tetragonal strontium titanate in I4/mcm, H–Mg complex (Hᵢ–Mg(Ti)), charge -1, atom: Sr with 1 H at 2.43 Å and 12 O at 2.57 to 3.00 Å, 2.4 Å from the defect by PBEsol ΔSCF on r²SCAN geometries (remark: such values missed their lab check, which had only other elements) -> ΔBE(Sr 3d) vs. defect-free bulk -0.03 eV